crystal & space group & case & functional & remark & result \\
\hline
gas-phase adduct of Ni(PF$_3$)$_3$ with H$_2$O preceding oxidative addition to form NiH(OH)(PF$_3$)$_3$ & - & singlet state & ωB97X-D3(BJ) & - & ΔS(298 K, 1 bar) relative to separated reactants -131.2 J/(mol K); sum of Hirshfeld charges on the atoms of the first reactant -0.20 e \\
gas-phase dissociative ionization e⁻ + Ru(PhEt)(chd) → Ru(chd)⁺ + PhEt + 2 e⁻ & - & PhEt: ethylbenzene, chd: 1,3-cyclohexadiene & r²SCAN-D4//ωB97X-D3(BJ) & not checked against measurements & minimum energy thermochemically required for the reaction at 0 K 9.27 eV \\
wurtzite Al0.83Sc0.17N with Y on 8.33% of the cation sites & - & stress-free, one quasi-random Al36Sc8Y4N48 cell & DFT (LDA) & - & κ$_⊥$ (static, perpendicular to c, fixed strain) 9.62; ε$_{33}$^S (static) 12.73 \\
Al(CH3)3 adsorbed on Al-terminated θ-CuAl2(001) precovered with 6.8 CH3 per nm² & - & 1.46 nm² cell & rev-vdW-DF2 & the surface itself rearranges & net charge of the adsorbed species by Bader analysis -0.01 e; adsorbate-induced work function change 0.20 eV; ω$_{max}$ of the adsorbate (harmonic) 3002 1/cm \\
non-crystalline SiO$_2$ with 4.1 surface OH groups per square nanometer & - & reaction O-H* + Ru(tmm)(CO)3 → O-Ru(CO)3(tmm·H)* (Ru(tmm)(CO)3 = tricarbonyl(trimethylenemethane)ruthenium) at a full inhibitor layer of acetic acid (bound by AcOH + OH* → C2H3O2* + H2O; 3.4 per nm²), less one molecule per cell,, 1.45 nm² periodic slab model & ωB97M-V//r²SCAN+rVV10 & not checked against measurements; one patch of a glass that a learned potential made; the slab has a lower form & ΔE$_{TS}$ (vs. separated reactants) 0.73 eV; energy barrier with respect to the adsorbed state 1.42 eV; ΔE‡ shift of the TS level by the inhibitor (inhibited − uninhibited, best site on each) 0.60 eV; reaction energy before product desorption, relative to the separated reactants -0.50 eV \\
gas-phase reaction AsMe2Ph → AsMe2 + Ph & - & - & PBE0-D3(BJ) & not checked against measurements & bond dissociation energy at 298 K (as an enthalpy) 307.1 kJ/mol; entropy of reaction, ΔS$_{rxn}$ (T = 298 K, P = 1 bar) 183 J/(mol K) \\
Cu & Fm$\bar{3}$m & under hydrostatic tension & DFT (r2SCAN) & - & E$_{strain}$ at 12% mean linear strain 468.1 meV per atom; E$_{strain}$ at 14% mean linear strain 594.1 meV per atom; E$_{strain}$ at 16% mean linear strain 724.9 meV per atom; E$_{strain}$ at 18% mean linear strain 858.0 meV per atom \\
monoclinic HfO$_2$ & - & point defect Ti$_{\mathrm{i}}$, q = +2 & DFT (r2SCAN) & the ground state's spin is unsure & average partial charge from Bader analysis of 2 hafnium atoms 3.3 Å away from the defect center 2.64 e; Bader charge of one O atom 3.4 Å from the defect center -1.36 e \\
dissociation of adsorbed CH$_2$C(CH)OH into adsorbed CH$_2$C(CH)O and H on Ru(0001) & - & - & harmonic transition-state theory on optB88-vdW//rev-vdW-DF2 & the same calculation in rev-vdW-DF2 missed its lab check on barriers & base-10 logarithm of the forward reaction rate constant in s⁻¹ at 200 °C 7.3; base-10 logarithm of the forward reaction rate constant in s⁻¹ at 300 °C 8.2; base-10 logarithm of the forward reaction rate constant in s⁻¹ at 400 °C 8.9; log10(k$_{rev}$/s⁻¹) at 300 °C, per site at unit coverages 5.1 \\
monoclinic ZrO2 & P21/c & Ti migration by the interstitial mechanism, path: the lowest for long-range travel along one line, charge +2 & DFT (r2SCAN) & a change of spin could lower the barrier; not checked against measurements & ΔP$_{min}$, lowest principal value of the transition-state elastic dipole tensor less the orientational average of the ground-state one (P > 0 for expansion) -0.7 eV; ΔP$_2$ (ΔP$_1$ ≤ ΔP$_2$ ≤ ΔP$_3$), principal values of the saddle-point elastic dipole minus the orientation-averaged ground-state dipole, positive = expansive 14.5 eV; ΔP$_{max}$, largest principal elastic dipole of the transition state after subtracting the orientation-averaged ground-state dipole (positive for dilatation of the crystal) 26.3 eV \\
the gas-phase dissociative electron attachment e⁻ + ZrF3(OH) → ZrF3 + OH⁻ & - & - & CCSD(T)//ωB97X-D3(BJ) & not checked against measurements & minimum energy thermochemically required for the reaction at 0 K 3.81 eV \\
amorphous InGaZnO4 of low density (5.53 g/cm³) & - & Zn atom (bonded to 4 O; 3.46 Å from the defect) at an O vacancy (charge +2; the missing O was bonded to 1 Ga and 3 Zn; nearest metals Ga at 2.3 Å, Zn at 2.6 Å, Zn at 3.1 Å, Zn at 3.5 Å and Ga at 3.6 Å) & DFT (r2SCAN) & not checked against measurements; a learned potential made the glass; without the cell's charged background, about 0.2 eV higher per unit of positive charge; with the core hole its sign may differ & initial-state Zn 1s binding energy relative to the average for zinc in the defect-free film -0.13 eV; Zn 1s binding energy shift without final-state effects, relative to the same atom in the absence of the defect -0.11 eV \\
bare Al(111) & - & O atom (bonded to C, and to Al of the surface; accepting an H bond from O) of intact adsorbed acetylacetone (enol), coverage 0.91 per nm² & r²SCAN+rVV10 & - & bond distance R(O–C) 1.36 Å; distance from adsorbate O to the bonded surface Al atom 1.81 Å; H···acceptor distance of the hydrogen bond accepted from O 1.80 Å; vertical position with respect to the top non-H surface atom prior to adsorption 2.1 Å \\
Si (001) (2×1 phase, H-capped elsewhere) & - & band of the Si-Cl stretch of Cl bonded to Si (mixed with the antisymmetric Si-C stretch of C bonded to four Si; skeletal bend at C bonded to four Si; the higher in wavenumber of 2 such; one mode per cell) at the reacting site after the step SiH2Cl2(g) → SiH2Cl* + Cl* (at the two atoms of one dimer (bare Si and bare C)), slab model with a cell area of 2.4 nm² & DFT (PBEsol) & not checked against measurements; the product may have lower forms & surface-normal component of the infrared intensity per cell 28 km/mol \\
zinc-blende InSb & F$\bar{4}$3m & point defect B$_{\mathrm{In}}$ & DD-RSH-CAM & this method missed its lab check & sole stable charge state 0.00 e \\
bixbyite-structure Y$_2$O$_3$(111) fluorinated to 3.1 F per nm² & - & ligand transfer F* + Si(CH3)4 → CH3* + SiF(CH3)3, which hands CH3 to a top Y atom (originally bonded to 3 O and 3 F), in-plane supercell area: 1.94 nm2 & r²SCAN+rVV10 & - & bond length of the newly formed C–Y bond in the product state 2.66 Å \\
the gas-phase ion-pair formation e⁻ + Si(NMe2)3(NEtMe) → Si(NMe2)2(NEtMe)⁺ + NMe2⁻ + e⁻ & - & - & B2GP-PLYP-D3(BJ)//ωB97X-D3(BJ) & not checked against measurements & minimum energy thermochemically required for the reaction at 0 K 8.52 eV \\
F atom elimination from ZnFCl upon gas-phase electron capture to leave the ZnCl⁻ anion & - & - & B2GP-PLYP-D3(BJ)//ωB97X-D3(BJ) & not checked against measurements & minimum energy thermochemically required for the reaction at 0 K 3.02 eV \\
an isolated pair of neutral Ca and Cu atoms & - & lowest electronic state found, spin-unrestricted & scalar-relativistic r²SCAN & - & N$_α$ − N$_β$ at R = 0.5 Å 3; N$_α$ − N$_β$ at R = 0.6 Å 1; N$_α$ − N$_β$ at R = 0.7 Å 1; N$_α$ − N$_β$ at R = 0.8 Å 1; N$_α$ − N$_β$ at R = 0.9 Å 1; N$_α$ − N$_β$ at R = 1 Å 1 \\
gaseous WCl2Br2⁻ & - & quartet, anion of: dibromodichlorotungsten & ωB97X-D3(BJ) & - & zero point energy (ZPE) 0.093 eV; lowest harmonic vibrational frequency 24 1/cm; ω$_{max}$ (harmonic) 353 1/cm \\
amorphous SiBCN with 8% H (modelled as Si28B24N54C8H10) & - & reaction Si-C + NH3 → Si-NH2 + H-C of one molecule with one Si-C bond, at one 1.77 Å bond picked for a low transition state and for a low product, with the attacked Si bonded to 2 N and 1 C, and the leaving C to 1 B and 2 Si at angles of 110° and 117° to the bond & transition-state theory on r²SCAN+rVV10 & not checked against measurements; the glass is a bond-switching model; this glass's gap and easiest reactions may be those of defects; the attacked bond doesn't fully break; no tunnelling or back reaction & base-10 logarithm of the unimolecular rate constant in s⁻¹ for reaction of the pre-reactive complex at 400 °C 3.7; decadic logarithm of the rate in s⁻¹, normalised per bond, with the dissolved molecules in equilibrium with 1 bar of gas at 400 °C 3.7; base-10 logarithm of the unimolecular rate constant in s⁻¹ for reaction of the pre-reactive complex at 900 °C 7.9; decadic logarithm of the rate in s⁻¹, normalised per bond, with the dissolved molecules in equilibrium with 1 bar of gas at 900 °C 6.7 \\
N(CH$_3$)$_3$ transfer from adsorbed AlH$_3$(N(CH$_3$)$_3$) to the Al-terminated Al$_3$Ti(110) surface (leaving adsorbed AlH$_3$) & - & - & rev-vdW-DF2 & this method puts whole depositions too far uphill & reaction energy for separately adsorbed reactants and products -0.12 eV \\
a-Si$_3$N$_4$ surface (4.3 NH$_2$ nm⁻², 4.3 NH nm⁻²) & - & band of the symmetric N-H stretch of hydrogen-bonded NH2 bonded to Si (mixed with the antisymmetric N-H stretch of weakly hydrogen-bonded NH2 bonded to Si; one mode per cell), slab model with a cell area of 1.2 nm² & rev-vdW-DF2 & not checked against measurements; one small patch, and a learned potential made the glass & surface-normal component of the infrared intensity per cell 0.0 km/mol \\
NiCl$_2$ (10$\bar{1}$4) & - & reaction Ni(CH3COO)* + Cl* → Ni vacancy + NiCl(CH3COO)(g) at a top Ni atom (originally bonded to 5 Cl), in-plane supercell area: 1.44 nm2 & RPBE//r²SCAN+rVV10 & not checked against measurements & ΔE$_{des}$ of the etch product 1.15 eV \\